DFT results

clean (110) surface of copper, etch step XeF2(g) → F (on 2 Cu) + XeF (on 2 Cu) (XeF2 breaking its Xe-F bond), simulation cell with a 1.08 nm² cross-section parallel to the surface | RPBE//r2SCAN+rVV10 (remark: not checked against measurements) | energy of the product relative to the separated reactants -1.79 eV
the reaction Co(tmeda)Cl2* → CoCl2* + tmeda* on Co(0001), tmeda: tetramethylethylenediamine | RPBE//rev-vdW-DF2 (remark: this method puts whole depositions too far uphill; a bond is so stretched that an adsorbate may be little more than its pieces) | reaction energy for separately adsorbed reactants and products 0.65 eV
non-crystalline InGaZnO4 with 6.9 surface OH per nm², reaction O-H* + SiH3(NiPr2) → O-SiH3* + HNiPr2 (first ligand exchange), cell cross-section 1.16 nm² parallel to the surface | HSE06-D3(BJ)//r2SCAN+rVV10 (remark: not checked against measurements; one patch of a glass that a learned potential made; the by-product is still bonded) | energy of the adsorbed products relative to the separated reactants, before desorption -1.25 eV | energy required to desorb the gaseous product 0.47 eV
fluorinated α-Al2O3(0001), θ(F) = 15.3 nm⁻², ligand transfer F* + BCl3 → Cl* + BFCl2, which hands Cl to a top Al atom (originally bonded to 3 O and 3 F; already with 1 Cl in place of as many F), simulation cell with a 1.37 nm² cross-section parallel to the surface | RPBE//r2SCAN+rVV10 (remark: not checked against measurements; a surface atom is also pulled from its site; the product has a lower form) | reaction energy ΔE = E(separated products) − E(separated reactants) 1.13 eV | E_des(product) -0.82 eV
amorphous SiOₓ with x = 1.5 (modelled as Si44O66), reaction Si-Si + HF → Si-F + H-Si of one molecule with one Si-Si bond, lowest found in a search over such bonds | r2SCAN on r2SCAN+rVV10 geometries (remark: the same calculation in r2SCAN+rVV10 missed its lab check on reaction energies; the glass is a bond-switching model) | energy change on reaction, starting from the free gas and the gas-free glass (negative when favoured) -1.81 eV
loss of one O atom from adsorbed CH3C(CH)O to the Al/Co-terminated CoAl(110) surface, leaving CH3CCH* and O* | rev-vdW-DF2 (remark: not checked against measurements) | reaction energy for separately adsorbed reactants and products -1.07 eV
reaction Ti(N(CH3)2)2Cp(NH)* → Ti(N(CH3)2)2(Cp)* + NH* on N/Ti-terminated TiN(100) | rev-vdW-DF2 (remark: this method puts whole depositions too far uphill) | reaction energy for separately adsorbed reactants and products 0.79 eV
adsorbed SiH4 + adsorbed Cl → adsorbed SiH3 + adsorbed HCl on Si-terminated tetragonal MoSi2(112) | r2SCAN+rVV10//rev-vdW-DF2 (remark: not checked against measurements) | reaction energy for separately adsorbed reactants and products 0.69 eV
surface reaction SiF3I(ads) → SiF2I(ads) + F(ads) on C49-TiSi2(021) with Si termination (lattice parameters a < c < b) | rev-vdW-DF2 (remark: not checked against measurements; a pose with a barely broken bond is lower) | reaction energy for separately adsorbed reactants and products -0.56 eV
bond scission of adsorbed Al(CH3)3F that gives Al(CH3)3* and F* on rhodium (111) | optB88-vdW//rev-vdW-DF2 (remark: this method puts whole depositions too far uphill; a bond is so stretched that an adsorbate may be little more than its pieces; a pose with a barely broken bond is lower) | reaction energy for separately adsorbed reactants and products 0.30 eV
clean molybdenum (110) surface, reaction MoO2Cl2 → MoO2Cl* + Cl* at a full inhibitor layer of N,N-dimethylaniline (bound by PhNMe2 → C8H10N* + ½ H2; 2.0 per nm²), less one molecule per cell,, cell footprint 1.54 nm² | rev-vdW-DF2//r2SCAN+rVV10 (remark: not checked against measurements) | reaction energy from the separated reactants to the adsorbed products -4.57 eV
clean ruthenium (0001) surface, reaction Ru(tmm)(CO)3 → Ru(tmm)(CO)2* + CO* (Ru(tmm)(CO)3 = tricarbonyl(trimethylenemethane)ruthenium) at a full inhibitor layer of 1,2,4-triazole (bound by triazole → C2H3N3*; 3.8 per nm²), cell footprint 1.57 nm² | optB88-vdW//r2SCAN+rVV10 (remark: not checked against measurements; the inhibitors move aside, over an unknown barrier) | reaction energy from the separated reactants to the adsorbed products -1.05 eV
non-crystalline HfO2 with 6.7 surface OH groups per square nanometer, reaction O-[C5H13O2Si]* + Hf(NMe2)4 → O-Hf(NMe2)3* + [C5H13O2Si]NMe2* (Hf(NMe2)4 = tetrakis(dimethylamido)hafnium) at a full inhibitor layer of trimethoxy(propyl)silane (bound by Si(nPr)(OMe)3 + H* → SiC5H13O2* + CH4O; 2.5 per nm²), less one molecule per cell,, cell footprint 1.19 nm² | r2SCAN+rVV10 (remark: not checked against measurements; one patch of a glass that a learned potential made; other bonds change too) | reaction energy from the separated reactants to the adsorbed products -0.19 eV
reaction Ir(acac)3* + H* → Ir(acac)2* + Hacac* on Si-terminated IrSi(011) (axes b < a < c), Hacac: acetylacetone (enol), acac: acetylacetonate | optB88-vdW//rev-vdW-DF2 (remark: this method puts whole depositions too far uphill) | reaction energy for separately adsorbed reactants and products -2.76 eV
surface step CH2OH(ads) → CHOH(ads) + H(ads) on CsCl-structured RuSi(110) with mixed Ru/Si termination | r2SCAN+rVV10//rev-vdW-DF2 (remark: not checked against measurements) | reaction energy for separately adsorbed reactants and products 0.13 eV
Cu2O(100) with 5.6×10¹⁴ cm⁻² bridging OH (copper native oxide model), reaction O-H* + HfCl4 → O-HfCl3* + HCl, cell footprint 1.43 nm² | HSE06-D3(BJ)//r2SCAN+rVV10 (remark: not checked against measurements) | reaction energy from the separated reactants to the adsorbed products -0.95 eV | net reaction energy with reactants and products at infinite separation -0.97 eV | energy of desorption of the volatile product -0.02 eV
surface decomposition of Hf(NH)* to Hf* + NH* on the mixed Hf/N termination of HfN(100) | r2SCAN+rVV10//rev-vdW-DF2 (remark: this method puts whole depositions too far uphill; the program warned about an electronic state) | reaction energy for separately adsorbed reactants and products 1.96 eV
the reaction Ir(MeCp)(chd)* + O* → Ir(chd)* + cyclo[C(CH3)(O)CHCHCHCH]* on Ir(211), chd: 1,3-cyclohexadiene | optB88-vdW//rev-vdW-DF2 (remark: this method puts whole depositions too far uphill) | reaction energy for separately adsorbed reactants and products -0.51 eV
amorphous WO3 with 4.1 OH/nm² (model of the native oxide on W), reaction O-H* + MoCl5 → O-MoCl4* + HCl at a full inhibitor layer of (dimethylamino)trimethylsilane (bound by SiMe3(NMe2) + H* → SiC3H9* + C2H7N; 2.7 per nm²), cell footprint 1.46 nm² | r2SCAN+rVV10 (remark: not checked against measurements; a product has no bond to the surface, and might desorb; a surface atom is drawn up, over an unknown barrier; its electronic state is in doubt; may be too low, as electrons probably enter the slab's coarsely sampled conduction band; one patch of a glass that a learned potential made) | reaction energy from the separated reactants to the adsorbed products -0.24 eV
non-crystalline SiO2 with 4.1 surface OH groups per square nanometer, reaction O-H* + Ru(tmm)(CO)3 → O-Ru(CO)3(tmm·H)* (Ru(tmm)(CO)3 = tricarbonyl(trimethylenemethane)ruthenium) at a full inhibitor layer of butanoic acid (bound by nPrCOOH + OH* → C4H7O2* + H2O; 3.4 per nm²), cell footprint 1.45 nm² | HSE06-D3(BJ)//r2SCAN+rVV10 (remark: not checked against measurements; one patch of a glass that a learned potential made; the slab has a lower form) | reaction energy from the separated reactants to the adsorbed products 1.01 eV
H atom transfer from adsorbed CHNH2 to the Si-terminated (112) surface of tetragonal WSi2, leaving CHNH* | optB88-vdW//rev-vdW-DF2 (remark: not checked against measurements; the surface itself rearranges) | reaction energy for separately adsorbed reactants and products -0.35 eV
clean tungsten (110) surface, reaction Ru(EtCp)2 → C14H17Ru* + H* (by C-H scission; Ru(EtCp)2 = bis(ethylcyclopentadienyl)ruthenium), cell footprint 1.13 nm² | RPBE//r2SCAN+rVV10 (remark: not checked against measurements) | reaction energy from the separated reactants to the adsorbed products -1.50 eV
CHNH* → HCN* + H* on the Al-terminated Al3Ti(110) surface | rev-vdW-DF2 (remark: not checked against measurements) | reaction energy for separately adsorbed reactants and products -0.06 eV
H2(ads) + Br(ads) → HBr(ads) + H(ads) on Al-terminated Al3Ta(110) | optB88-vdW//rev-vdW-DF2 (remark: not checked against measurements) | reaction energy for separately adsorbed reactants and products 1.59 eV